Simulation summary

- RuFeIr3 [#12]: PET-OMat-S (machine-learned potential) K0 120 GPa
- AuSn3 [#5], neutral Au vacancy (V_Au) (site 2 of 3), 32-atom cell, Sn-rich: GAM (remark: doubtful: it includes the strain energy of another functional's geometry) defect formation energy 0.46 eV
- Ru3Pt2Ni [#156]: SevenNet-l3i5 (machine-learned potential) lowest q = 0 optical phonon frequency ν_opt (minus sign if imaginary) 45.72 cm⁻¹
- AsNbO4 [#2]: MS-PBEl calculated largest spacing between adjacent energy levels near the Fermi level 2.875 eV, calculated electronic gap between occupied and empty levels 2.875 eV
- Ga4P2SbAs [#6]: MACE-MPA-0 (machine-learned potential) K0 68 GPa
- Ti3NbGe5Si3 [P2], Bi substituting for Ge (next to 4 Ge, 1 Nb, 5 Si and 4 Ti), 1 in 15: HSE06 average DOS within approximately ±0.4 eV of the Fermi level 0.245 states/eV per atom
- IrPt [R-3m]: r2SCAN average DOS within approximately ±0.2 eV of the Fermi level 1.217 states/eV per atom, mean magnitude of the group velocity on the Fermi surface 4.681 10⁵ m/s
- Hf2FeNi6 [#12]: PBEsol formation energy per atom -0.43 eV per atom
- NbW3Se6Te2 [#156]: r2SCAN average DOS within approximately ±0.4 eV of the Fermi level 0.242 states/eV per atom
- SrNiO3 [#186], (10-10)-oriented surface, 18.5 Å film: LDA+U calculated band-gap energy 1.43 eV
- Hf4MoGe3 [#140], (1 0 1)-oriented surface, 7.0 Å film: PBEsol surface formation energy 2.06 J m⁻²
- Ta2W5Mo [#55], neutral Ta vacancy (V_Ta), 32-atom cell: r2SCAN average outward displacement of the defect's nearest neighbors -0.046 angstrom, greatest distance moved by any host atom 0.050 angstrom